DFT results

Compound; Space group; Method; Atomic volume [A^3/atom]
Nb4CaBaO8; #13; r2SCAN; 13.4
Ni4Ti3P4; #6; r2SCAN; 13.1
PdK2As2; #63; r2SCAN; 28.4
SnAlGaSb2; #62; HSE06+D3; 29.0
PdNiSi; #189; r2SCAN; 12.4
HgCaNa; #62; PBEsol; 28.4
PbGeP2Se6; #4; r2SCAN; 26.8
Ni20Mg3P6; #225; r2SCAN; 11.5